Computed values

With harmonic transition-state theory on r²SCAN+rVV10//rev-vdW-DF2, we obtain for the reaction SiH2Cl2* → SiHCl2* + H* on Si-terminated NiSi2(111) precovered with 15.6 Ni per nm² (1.15 nm² cell) (remark: the same calculation in rev-vdW-DF2 missed its lab check on clean surfaces' barriers; an adsorbed state may be short-lived; it may split as it lands) a log10(k_f/s⁻¹) at 200 °C of 12.3, a log10(k_f/s⁻¹) at 300 °C of 12.4 and a log10(k_f/s⁻¹) at 400 °C of 12.5.
Calculations on a surface S atom (bonded to H and Zn, and to In of the adsorbate; donating an H bond to S; 0.1 Å below the adsorbate-free surface's top heavy atom; one of 2 alike) beside the adsorbed product of the step S-H* + InMe3 → S-InMe2* + CH4 on zb-ZnS(110) with one H2S per outermost Zn, 1/3 dissociated into SH + H (coverage 0.82 per nm²) with r²SCAN ΔSCF on r²SCAN+rVV10 geometries (remark: its lab check passed, but had no case like this; the surface is metastable, as it has a lower form; the product may have lower forms) yield a BE(S 2p3/2) relative to E_vac of the surface prior to adsorption (single-line experimental calibration) of 167.06 eV, a S 2p3/2 binding energy shift relative to the substrate peak of 0.69 eV, a ΔBE_initial(S 2p3/2) vs. substrate peak of 0.15 eV and a screening component of the substrate-referenced sulfur 2p3/2 binding-energy shift of 0.54 eV.
With HSE06 ΔSCF on r²SCAN+rVV10 geometries, we obtain for a Bi atom (in C6H18BiClSbSi2; bonded to Cl and Sb, and to O of the surface) of the adsorbed product of the step O-BiCl2* + Sb(SiMe3)3 → O-BiCl(Sb(SiMe3)2)* + SiMe3Cl (earlier: BiCl3 binds at O-H and loses Cl as HCl) on hydroxylated α-cristobalite SiO2(101) (single silanols, 4.9 OH/nm²) (coverage 0.61 per nm²) (remark: its lab check passed, but had no case like this; its calibration, in a metal, may not carry over; the product may have lower forms; less sure, as electrons probably drifted into a level that the hole pulls down) a BE(Bi 4f7/2) relative to E_vac of the surface prior to adsorption (single-line experimental calibration) of 164.60 eV.
With transition-state theory with Eckart tunneling on PW6B95-D3(BJ)//ωB97X-D3(BJ), we obtain for the gas-phase oxidative addition RhCp + H2S → RhHCp(SH) (remark: the same calculation in ωB97M-V missed its lab check on rates; in ωB97M-V at 300 °C it's limited by collisions, so only an upper bound; part of the path wasn't followed, so the barrier may be higher; needs a change of spin, so may be far slower; overstated, as the saddle lies below the reactants; may be far slower at low pressure) a log10 of the high-pressure-limit rate constant (cm³ molecule⁻¹ s⁻¹) for the triplet pathway at 100 °C of -9.4, a log10 of the high-pressure-limit rate constant (cm³ molecule⁻¹ s⁻¹) for the triplet pathway at 200 °C of -9.3, a log10 of the high-pressure-limit rate constant (cm³ molecule⁻¹ s⁻¹) for the triplet pathway at 300 °C of -9.3 and a log10 of the high-pressure-limit rate constant (cm³ molecule⁻¹ s⁻¹) for the triplet pathway at 400 °C of -9.3.